First-principles data

formula & functional & remark & standard deviation over sites beside voids of the lowest single-hop barrier (charge 0, O2 moves to another place) [eV] \\
\hline
molecular O$_{2}$ at an interstitial site in a-InGaZnO$_{4}$ with a reduced density of 5.24 g/cm³ & HSE06 & a learned potential made the glass; not checked against measurements; only 4 of 8 sites gave a value; it may sooner change its charge at most sites; a lower hop is often missed; one hop doesn't show how mobile it is; the sites that gave a value needn't be typical & 0.67 \\
an interstitial O2 molecule in amorphous In-Ga-Zn oxide (In:Ga:Zn = 4:1:1) & DD-PBE0 & a learned potential made the glass; not checked against measurements; it may sooner change its charge at most sites; a lower hop is often missed; one hop doesn't show how mobile it is; the sites that gave a value needn't be typical & 0.88 \\